Task: estimate the optB86b-vdW on r2SCAN geometries result for rhenium substituting for aluminum (ReAl) in ScAl (Pm-3m, cubic) (Δμ_i ≤ 0 and vacancy E_f ≥ 0 as the only bounds on the rich limits, no limits from other compounds) (remark: not checked against measurements).
Answer: heat of solution of bulk rhenium at the Sc-rich limit -1.06 eV and heat of solution of bulk rhenium at the Al-rich limit -0.11 eV

Q: What does ωB97M-V/SMD//B3LYP-D4 give for the aqueous cleavage of the Si-N bond of Si(NH2)3-NH2 (a cluster model of silicon nitride) by HF2⁻ (1 further explicit water, etchant at 1 mol/L, associative path) (remark: this method missed its lab check; the change with temperature is unreliable; with so few waters the barrier may be far off; ωB97M-V's Si-N barriers are far below those from measured etch rates)?
A: The Gibbs free energy of activation ΔG‡ at 80 °C for the greatest climb from the reactants or any previously reached minimum is 66.1 kJ mol⁻¹ and the log10 of the Eyring rate constant per bond (s⁻¹) at 80 °C and 1 M etchant is 3.1.

Q: What does r2SCAN+rVV10 on r2SCAN geometries give for the recoil ejection of RuCl from the surface of (0001) surface of ruthenium, initially bare, with 4.0 chlorine atoms added per square nanometer (kick along the outward normal to the group fragment of 1 Ru and 1 Cl as a whole with ligands that it shared with its neighbours, which has 9 Ru-Ru and 2 Cl-Ru bonds to the surface and whose Ru lies 1.95 Å below the highest atom, 0.76 nm² cell at 0 K) (remark: the same calculation in r2SCAN missed its lab check on differences between elements' cohesive energies)?
A: The frozen-atom removal energy (to take neutral fragment of 1 Ru and 1 Cl far away with every atom frozen) is 9.34 eV.

Task: estimate the r2SCAN+rVV10 on r2SCAN geometries result for decohesion between adjacent (111) planes in strontium titanium oxide (Pm-3m, cubic) (cubic perovskite, asymmetric cleavage splitting one layer's atoms between the two halves, one face O-terminated, the other Sr+O-terminated) (remark: not checked against measurements; in r2SCAN the structure is unstable, or nearly so, even before it's strained; this cut was chosen for its relaxed work, and a flat one may break fewer bonds).
Answer: maximum traction under rigid separation (estimated at the r2SCAN peak-traction opening) 36.7 GPa

Task: estimate the r²SCAN result for the boron-arsenic pair (BGa–AsGa) in zincblende gallium(III) arsenide (F-43m, cubic) (charge +2, Cs symmetry, local vibrational mode: the 2nd highest of 3).
Answer: mode kinetic energy fraction on the defect B 0.93 and displacement angle θ relative to ⟨100⟩ (defect B) 10 deg

Q: What does ωB97M-V//ωB97X-D3(BJ) give for the gas-phase dissociative ionization e⁻ + W(vtms)(CO)4 → W(vtms)(CO)3 + CO⁺ + 2 e⁻ (vtms: vinyltrimethylsilane) (remark: not checked against measurements)?
A: The thermodynamic threshold energy at 0 K is 15.67 eV.

Q: What does r²SCAN give for oxygen substituting for phosphorus (OP) in cubic indium(III) phosphide (F-43m, cubic) (T_d configuration in charge state 0) (remark: may depend on the cell's size and k-points)?
A: The mean separation of the defect's oxygen atom from 4 neighbouring indium atoms is 2.319 angstrom and the net integrated spin magnetization is 1 Bohr magnetons.

Q: What does DD-r2SCAN give for the carbon-scandium pair (C_i–Sc_Si) in 4H-carborundum (P63mc, hexagonal) (energetically preferred configuration in each charge state) (remark: not checked against measurements)?
A: The donor level (+1/0) above E_v is 1.68 eV, the pressure coefficient of ε(+1/0) − E_V is 1 meV/GPa and the shift per unit pressure of the (+1/0) trap depth measured from the conduction band edge, E_C − E_T is 2 meV/GPa.

Task: estimate the ωB97X-D3(BJ) result for the gas-phase ligand exchange Ru(Me-amd)2(CO)2 + AlCl3 → Ru(Me-amd)Cl(CO)2 + Al(Me-amd)Cl2 (Me-amd: N,N'-dimethylacetamidinate).
Answer: ΔS_TS (298 K, 1 bar, singlet, step 1 of 2, vs. separated reactants) -216.4 J/(mol K) and ZPE correction to the TS enthalpy relative to the isolated reactants (singlet surface, step 1 of 2) 9.5 kJ mol⁻¹

Task: estimate the r²SCAN result for a fluorine interstitial (F_i) in zincblende zinc(II) selenide (at the lowest point of the migration energy curve) (remark: not checked against measurements).
Answer: charge-state -1 relaxation volume, Fermi level pinned to the valence band edge 5.1 Å^3 and charge-state -1 relaxation volume, Fermi level pinned to the conduction band edge -5.4 Å^3

Q: What does DD-PBE0 on HSE06 geometries give for Ir on Al's site in alpha-Al2O3 (R-3c) (charge +3, spin 3/2, about C3 symmetry, nucleus: Ir with 6 O at 1.87 to 1.94 Å, part of the defect and with the most spin) (remark: transition-metal guests' couplings missed their lab check; much of the isotropic part may be the PAW potential's error; the PAW potential made test molecules' isotropic parts too large; the orbital term is left out, and may be large; the isotropic part lacks core polarization)?
A: The isotropic hyperfine constant a_iso of iridium-193 is -84.7 MHz.

Task: estimate the r2SCAN+rVV10 result for the removal of one surface atom as ZrCl4(g) on ZrN(100) from a bare start, with 2.4 N per nm² substituted, each by 3 Cl (surface unit cell of 0.84 nm²) (remark: not checked against measurements; an upper bound).
Answer: removal energy at the easiest site found, with any ligands taken from the surface 5.85 eV